[DFT-r2SCAN] Na2Sn2O5 (Cmcm): atomic volume = 12.4 A^3/atom
[DD-r2SCANH with spin-orbit coupling] Cs3Ag2Ge2Cl9 (Cm): excess of the smallest direct bandgap over the fundamental bandgap at the DD-r2SCANH level = 0.31 eV
[rev-vdW-DF2] InCl3 (C2/m): atomic volume = 26.8 A^3/atom
[r2SCAN+rVV10] MnS2 (Pnnm): enthalpy of formation = -0.71 eV per atom [lab value: MnS2 (hauerite, Pa-3): formation enthalpy = -223.8 kJ/mol (298 K)]
[DFT-HSE06] CsLaO2 (P63/mmc): computed band gap Eg = 4.26 eV
[vdW-DF-cx] LiSn2Sb2 (R-3m): net magnetization = 0.00 μB/atom
[DFT-r2SCAN] Nb2ReTc (Fm-3m): electrical resistivity of a square nanowire 8 nm wide at 300 K (r2SCAN) = 21.1 μΩ cm
[DFT-r2SCAN] K3CaIrH6 (P312): ω_max(Γ) without LO-TO splitting = 2090 cm^-1, minimum optical vibrational frequency = -144 cm^-1
[DFT-r2SCAN] Os2Pt (P-3m1): inverse absorption coefficient α⁻¹ at 30.4 nm from time-dependent density functional theory = 13.9 nm, inverse absorption coefficient α⁻¹ at 58.4 nm from time-dependent density functional theory = 3.5 nm, TDDFT reflectance at 30.4 nm = 2.17 %, TDDFT reflectance at 58.4 nm = 35.7 %
[DFT-r2SCAN] ThZr2B6 (P6/mmm): r2SCAN electron-phonon resistivity at 300 K in the lowest-resistivity direction = 8.11 μΩ cm, maximum-to-minimum directional resistivity ratio from the r²SCAN functional = 1.01, Ziman resistivity ρe-ph at T = 77 K (r²SCAN) = 0.64 μΩ cm, r2SCAN phonon-limited TCR at 300 K = 0.487 % per K, Drude scattering time τ at 300 K = 48.5 fs, ħω_p (r²SCAN) = 3.52 eV
[DFT-HSE06] Al2TeS4 (I4/m): computed band gap Eg = 2.53 eV
[DFT-r2SCAN] Nd3CuSnS7 (P63): clamped-ion permittivity ε∞ computed with the r2SCAN functional = 7.03